CuInSiSe4 [I-4] by r²SCAN+rVV10 => computed minimum direct band gap 1.43 eV
Bi4B6O15 [C2/c] by HSE06 => computed band gap 4.6 eV
Pd7B3 (11-21) surface [P63mc] by r2SCAN => surface energy γ 1.6 J m-2
Ca2SbH (001) surface [P4/nmm] by r²SCAN+rVV10 => semilocal EA 2.49 eV, VBM depth below vacuum (semi-local functional) 3.24 eV
Li4Ag4In (10-10) surface [P-3m1] by r2SCAN => surface energy γ 0.8 J m-2
PdZnIn [Cmcm] by r²SCAN+rVV10 => bulk elastic modulus 113 GPa
Ti2NbAl [Cmcm] by r2SCAN => modulus of rigidity (G) 62 GPa, elastic modulus (E) 162 GPa
Mo2CoB2 [Immm], (013) surface, no spin by r2SCAN => E_vac − EF 4.7 eV
Li3Ni4Si2 [P-3m1] by r2SCAN => bulk elastic modulus 117 GPa
Ce3Zr5O16 [C222] by r2SCAN => magnetic moment per atom 0.0 μB per atom
Na2Zn3 [R-3m] by r2SCAN => magnetic moment per atom 0.0 μB per atom
magnesium selenate (MgSeO4) [Cmcm], (010) surface by r²SCAN+U+rVV10 => surface energy γ 0.9 J m-2
CaY5In3 [P63/mcm] by r2SCAN => modulus of rigidity (G) 33 GPa, elastic modulus (E) 83 GPa
Ga24TiSi5O48 [P2/m] by r²SCANh => computed band gap 3.9 eV
PrNi2Ge2 (116) surface [I4/mmm], spin polarisation off by r2SCAN => E_vac − EF 3.8 eV
β-silver gallium oxide (210) surface by r2SCAN (remark: may be polar) => surface energy γ 1.0 J m-2